[GGA-PBEsol] tetragonal Cu2InGaTe4 [I-42m]: compression modulus = 53 GPa